W₂SeTe₃ (Pm, #6), nanosheet, 1 monolayer by r²SCAN+rVV10 (remark: doubtful: it includes the strain energy of another functional's geometry) → formation energy from the elements -0.15 eV atom⁻¹
La₂SeF₂Cl₂ (R3̄m, #166) by r²SCAN+rVV10 (remark: doubtful: it includes the strain energy of another functional's geometry) → formation energy from the elements -3.40 eV atom⁻¹
CsK₄H₅ (C2/m, #12) by HSE06 hybrid DFT → formation energy from the elements -0.20 eV atom⁻¹
CaFeO2Br (C2/m) by GGA-PBEsol → formation energy from the elements -1.92 eV atom⁻¹
Mg₄ZnSTe₃Se (P1, #1) by r²SCAN+rVV10 → formation energy from the elements -1.10 eV atom⁻¹
V14PdIr (Pm-3m) by mBEEF → formation energy from the elements -0.21 eV atom⁻¹
Sn₅Si₃Ge₂ (Cm, #8) by optB88-vdW (remark: doubtful: it includes the strain energy of another functional's geometry) → formation energy from the elements 0.13 eV atom⁻¹
Mo₂Ir₃Pt₃ (Pm, #6) by DFT-LDA (remark: doubtful: it includes the strain energy of another functional's geometry) → formation energy from the elements -0.23 eV atom⁻¹
PdGaAl (I4mm, #107) by r²SCAN+D3(BJ)-ATM → formation energy from the elements -0.52 eV atom⁻¹
Y₂Rh₂Au (P4/mbm, #127) by GGA-PBEsol → formation energy from the elements -0.76 eV atom⁻¹
Li₂AgAsSe₄ (I4̄2m, #121) by vdW-DF-C09 → formation energy from the elements -0.45 eV atom⁻¹
Hf₂Ti₂BiSb (I4mm, #107) by vdW-DF3-opt1 (remark: doubtful: it includes the strain energy of another functional's geometry) → formation energy from the elements -0.35 eV atom⁻¹